## CH3C(CH2)N adsorbed on Ni/Si-terminated NiSi(010) (axes b < a < c)
rev-vdW-DF2 results
net atoms-in-molecules (AIM) charge of the adsorbate: -1.48 e
work function change upon adsorption at one adsorbate per 1.16 nm²: -0.72 eV
highest harmonic wavenumber of the adsorbate: 3033 1/cm

## organosilicate glass (SiCOH) with one methyl group to three Si (modelled as Si30C10O55H30), one Kr atom, at one cell's bottleneck, centred 1.23 Å from the nearest atom of the undisturbed glass, closest contact Kr to H 2.73 Å
r2SCAN+rVV10 results
remark: not checked against measurements; the glass is a bond-switching model
bottleneck energy of the easiest permeation path through the glass, relative to the permeant in vacuum: 0.75 eV
migration barrier from the lowest-energy site to the highest saddle point on the most favorable path through the glass: 1.03 eV
ZPE-corrected minus uncorrected permeation barrier: 0.01 eV